Calculated properties

Crystal	Space group	Case	Functional	Remark	Result
CuAu-I-type PtMn	-	W replacing Mn (W_Mn), 1 in 16	r²SCAN	not the ground state	density of states within about 0.4 eV of the Fermi energy 0.355 states/eV per atom; spin polarization near the Fermi level -16.60 %; M_tot per cell 66.35 Bohr magnetons; maximum spin magnetic moment on a single atom 4.232 Bohr magnetons
Sc4PdGa3	Pmm2, #25	neutral Ga vacancy (V_Ga) (site 3 of 3), 32-atom cell	HSE	-	density of states within about 0.4 eV of the Fermi energy 0.552 states/eV per atom
AuCu4Sn3	Pmm2, #25	-	SOGGA	-	density of states within about 0.4 eV of the Fermi energy 0.408 states/eV per atom
Y5TiN6	C2/m	P substituting for N (site 1 of 2), 1 in 18	HSE	-	density of states within about 0.4 eV of the Fermi energy 0.138 states/eV per atom
tetragonal rutile vanadium(IV) oxide	-	Ru replacing vanadium (Ru_V), 12.5% Ru	DFT-LDA	-	density of states within about 0.4 eV of the Fermi energy 0.566 states/eV per atom; spin polarization near the Fermi level 50.18 %; M_tot per cell 4.619 Bohr magnetons; maximum spin magnetic moment on a single atom 0.854 Bohr magnetons
V2MoB4	Immm, #71	-	HSE	-	density of states within about 0.4 eV of the Fermi energy 0.303 states/eV per atom
CoNi3Ge2Si2	Amm2, #38	neutral Si vacancy (V_Si) (10-fold site), 32-atom cell	DFT-LDA	-	density of states within about 0.4 eV of the Fermi energy 0.462 states/eV per atom
layered perovskite Sr2RuO4	I4/mmm	Y substituting for Sr, 1 in 10	GGA-PBEsol	-	density of states within about 0.4 eV of the Fermi energy 0.458 states/eV per atom